With r²SCAN+rVV10, we obtain for BaInSbF (P4/nmm) a net moment of 0.00 μB/atom.

Calculations on ScHO (R-3m) with Boltzmann equation in the hybrid HSE06 yield a share of the lattice thermal conductivity that is tunnelling between modes at 300 K by the Boltzmann equation in HSE06 of 6.36 %, a ratio of the best direction's lattice thermal conductivity to the worst's at 300 K by the Boltzmann equation in HSE06 of 1.25, a lattice thermal conductivity in its worst direction at 300 K by the Boltzmann equation in HSE06 of 6.79 W/(m K), a mean width of the phonons, as a share of their frequency, at 300 K by the Boltzmann equation in HSE06 of 4.11 % and a mean lattice thermal conductivity in HSE06 at 300 K of 7.9 W/(m K).